Computed values

Formula  Space group  Case  Theory  Remark  Result
monoclinic gallium oxide  -  nearest-neighbor Zn_Ga–Fe_Ga pair, charge -1, spin 5/2, on the Ga site with 4 O at a mean 1.84 Å and the Ga site with 6 O at a mean 2.00 Å, about C1 symmetry, nucleus: O with 1 Fe at 1.88 Å, 1 Ga at 1.89 Å and 1 Zn at 1.93 Å, 1.88 Å from the atom with the most spin  HSE06  -  isotropic ¹⁷O hyperfine coupling a -13.7 MHz; axial ¹⁷O hyperfine coupling b (A∥ = a + 2b) -2.52 MHz; quadrupole coupling eQVzz/h of ¹⁷O 3.24 MHz; field-gradient asymmetry η 0.50; net spin on the atom (in its Voronoi cell) 0.200 electrons; net s spin on the atom (in its PAW sphere) 0.009 electrons
ferroelectric orthorhombic hafnium oxide  -  nearest-neighbor Ta_Hf–Si_Hf pair, charge -2, spin 1/2, about C1 symmetry, nucleus: O with 3 Hf at 2.09 to 2.25 Å and 1 Ta at 2.21 Å, 2.21 Å from the atom with the most spin  r2SCAN on HSE06 geometries  the electron may be partly the host's own; in a test radical the isotropic part was over 25% off the all-electron value  isotropic ¹⁷O hyperfine coupling a -3.34 MHz; axial ¹⁷O hyperfine coupling b (A∥ = a + 2b) -3.81 MHz
α-quartz germanium dioxide  P3₁21, trigonal  point defect Mg_Ge, charge -1, spin 1/2, about C2 symmetry, nucleus: O with 1 Ge at 1.74 Å and 1 Mg at 1.96 Å, with the most spin, mean of 2 alike  r2SCAN on HSE06 geometries  in a test radical the isotropic part was over 25% off the all-electron value  isotropic ¹⁷O hyperfine coupling a -55.9 MHz; axial ¹⁷O hyperfine coupling b (A∥ = a + 2b) -71.1 MHz
monoclinic ZrO2  P21/c  Sr on Zr's site next to Ta on Zr's site, charge -2, spin 1/2, about C1 symmetry, nucleus: O with 1 Ta at 1.95 Å, 1 Zr at 1.98 Å and 1 Sr at 2.29 Å, 1.95 Å from the atom with the most spin  DD-PBE0 on HSE06 geometries  -  isotropic ¹⁷O hyperfine coupling a 1.69 MHz; axial ¹⁷O hyperfine coupling b (A∥ = a + 2b) -1.62 MHz; quadrupole coupling eQVzz/h of ¹⁷O 2.34 MHz; net spin on the atom (in its Voronoi cell) 0.013 electrons
corundum (alumina)  -  nearest-neighbor Zr_Al–Mg_Al pair, charge +1, spin 1/2, about C1 symmetry, nucleus: O with 4 Al at 1.89 to 2.07 Å, 2.37 Å from the atom with the most spin  HSE06  -  isotropic ¹⁷O hyperfine coupling a -38.3 MHz; axial ¹⁷O hyperfine coupling b (A∥ = a + 2b) -49.8 MHz; quadrupole coupling eQVzz/h of ¹⁷O -3.51 MHz; field-gradient asymmetry η 0.40; net spin on the atom (in its Voronoi cell) 0.296 electrons; net s spin on the atom (in its PAW sphere) 0.007 electrons
periclase (magnesium oxide)  -  nearest-neighbor Ti_Mg–N_O pair, charge -1, spin 1, about C2 symmetry, nucleus: O with 5 Mg at 2.03 to 2.14 Å and 1 Ti at 2.19 Å, 2.19 Å from the atom with the most spin, mean of 2 alike  r2SCAN on HSE06 geometries  in a test radical the isotropic part was over 25% off the all-electron value  isotropic ¹⁷O hyperfine coupling a -1.50 MHz; axial ¹⁷O hyperfine coupling b (A∥ = a + 2b) -1.56 MHz
α-quartz silica  P3₂21, trigonal  nearest-neighbor S_O–Ge_Si pair, charge +1, spin 1/2, about C1 symmetry, nucleus: O with 2 Si at 1.62 Å, 2.88 Å from the atom with the most spin  DD-PBE0 on HSE06 geometries  -  isotropic ¹⁷O hyperfine coupling a -11.7 MHz; axial ¹⁷O hyperfine coupling b (A∥ = a + 2b) -3.70 MHz; quadrupole coupling eQVzz/h of ¹⁷O -5.36 MHz; net spin on the atom (in its Voronoi cell) 0.022 electrons
ordered Hf₀.₅Zr₀.₅O₂  Pc, monoclinic  nearest-neighbor V_O–La_Hf pair, polar orthorhombic phase, Hf and Zr in alternate (001) planes, charge 0, spin 1/2, on the O site with 2 Hf and 1 Zr at a mean 2.11 Å, about C1 symmetry, nucleus: O with 2 Hf at 2.08 to 2.33 Å and 2 Zr at 2.17 to 2.23 Å, 2.23 Å from the atom with the most spin  r2SCAN on HSE06 geometries  in a test radical the isotropic part was over 25% off the all-electron value  isotropic ¹⁷O hyperfine coupling a -17.2 MHz; axial ¹⁷O hyperfine coupling b (A∥ = a + 2b) -5.16 MHz
rutile tin dioxide  P4₂/mnm, tetragonal  point defect Rh_Sn, charge 0, spin 1/2, about D2h symmetry, nucleus: O with 1 Rh at 1.97 Å and 2 Sn at 2.10 Å, 1.97 Å from the atom with the most spin, mean of 2 alike  PBEsol on HSE06 geometries  -  isotropic ¹⁷O hyperfine coupling a -4.14 MHz; axial ¹⁷O hyperfine coupling b (A∥ = a + 2b) -17.6 MHz; quadrupole coupling eQVzz/h of ¹⁷O 5.55 MHz; net spin on the atom (in its Voronoi cell) 0.115 electrons
C-type yttrium oxide  -  point defect Fe_Y, charge -1, spin 2, on the Y site with 6 O at a mean 2.28 Å, about Ci symmetry, nucleus: O with 3 Y at 2.22 to 2.28 Å and 1 Fe at 2.30 Å, 2.3 Å from the atom with the most spin, mean of 4 alike  PBEsol on HSE06 geometries  -  isotropic ¹⁷O hyperfine coupling a -7.13 MHz; axial ¹⁷O hyperfine coupling b (A∥ = a + 2b) -1.66 MHz; quadrupole coupling eQVzz/h of ¹⁷O -2.01 MHz; net spin on the atom (in its Voronoi cell) 0.050 electrons
HfSiO4  I41/amd  F on O's site next to a vacancy of Hf, charge 0, spin 1/2, about C1 symmetry, nucleus: O with 1 Si at 1.61 Å and 2 Hf at 2.13 to 2.27 Å, 2.73 Å from the atom with the most spin  PBEsol on HSE06 geometries  this charge is never the stable one  isotropic ¹⁷O hyperfine coupling a -0.27 MHz; axial ¹⁷O hyperfine coupling b (A∥ = a + 2b) -5.71 MHz; net spin on the atom (in its Voronoi cell) 0.034 electrons
zircon-type ZrSiO₄  -  point defect La_Zr, charge +1, spin 1, about C1 symmetry, nucleus: O with 1 Si at 1.60 Å, 1 Zr at 2.14 Å and 1 La at 2.44 Å, 2.43 Å from the atom with the most spin  PBEsol on HSE06 geometries  the defect's images may have set the spin's place  isotropic ¹⁷O hyperfine coupling a -1.48 MHz; axial ¹⁷O hyperfine coupling b (A∥ = a + 2b) -8.68 MHz; quadrupole coupling eQVzz/h of ¹⁷O 3.34 MHz; net spin on the atom (in its Voronoi cell) 0.110 electrons
A-type lanthanum oxide  -  point defect Ni_La, charge -1, spin 1, about C3v symmetry, nucleus: O with 5 La at 2.41 to 2.81 Å, 3.56 Å from the atom with the most spin, mean of 3 alike  PBEsol on HSE06 geometries  -  isotropic ¹⁷O hyperfine coupling a -0.50 MHz; axial ¹⁷O hyperfine coupling b (A∥ = a + 2b) -0.67 MHz; quadrupole coupling eQVzz/h of ¹⁷O 1.27 MHz; net spin on the atom (in its Voronoi cell) 0.006 electrons